{"compound": "amorphous InGaZnO4 (cooled at 270 K/ps)", "system": "Zn atom (bonded to 3 O; to 4 O without the defect; 2.63 Å from the defect) at an O vacancy holding one H (charge +1; as H on metal; the missing O was bonded to 1 In, 1 Ga and 2 Zn; nearest metals Zn at 1.6 Å, In at 2.2 Å, Zn at 2.6 Å, Ga at 3.1 Å and In at 3.4 Å)", "method": "HSE06 on r2SCAN geometries", "remark": "such values missed their lab check; a learned potential made the glass; includes a lasting rearrangement of the glass", "⁶⁷Zn C_Q [MHz]": 49.6}